First-principles data

Ca2LaAgSe4 (Cmmm) by PET-OMAD-S (machine-learned potential) (remark: without LO-TO splitting) → highest zone-center phonon frequency 224 cm⁻¹